DFT results

According to r2SCAN, Mn4RhPdNi2 (Cmmm) (at 10 GPa) has a D(E) averaged from about 0.2 eV below to about 0.2 eV above EF of 0.788 states/eV per atom, a spin polarisation near the Fermi level of 20.37 % and a maximum atom-resolved spin moment of 3.448 μ_B.
At the HSE06 level, Sr2Pt3ZnGe4 (P-4m2) shows a D(E) averaged from about 0.2 eV below to about 0.2 eV above EF of 0.320 states/eV per atom.
According to rev-vdW-DF2, arsenic monosulfide (Fm-3m, #225) (remark: doubtful) has a D(E) averaged from about 0.2 eV below to about 0.2 eV above EF of 0.643 states/eV per atom.
According to PBEsol, Hf2CSe MAX phase ((0001) plane strained biaxially by +2.4%) has a D(E) averaged from about 0.2 eV below to about 0.2 eV above EF of 0.177 states/eV per atom, a strain energy of 17.07 meV atom⁻¹ and a mean biaxial stress (tension positive) of 7.409 GPa.
At the r2SCAN+D3(BJ) level, Ti3Se4Te2 (P-6m2) shows a D(E) averaged from about 0.2 eV below to about 0.2 eV above EF of 0.507 states/eV per atom.
According to r2SCAN, PtNi3Ge2 (P-6m2, #187) has a D(E) averaged from about 0.2 eV below to about 0.2 eV above EF of 0.590 states/eV per atom.
At the PBEsol+SOC level, EuZnSbF (P4/nmm, #129) shows a D(E) averaged from about 0.2 eV below to about 0.2 eV above EF of 1.133 states/eV per atom, a maximum atom-resolved spin moment of 6.576 μ_B and a largest single-atom μ_orb (magnitude) of 0.208 μ_B.
At the revTPSS level, BaPtSi3 (I4mm, #107) ((001) plane strained biaxially by -3%) shows a D(E) averaged from about 0.2 eV below to about 0.2 eV above EF of 0.294 states/eV per atom, a strain energy of 22.05 meV atom⁻¹ and a mean biaxial stress (tension positive) of -6.367 GPa.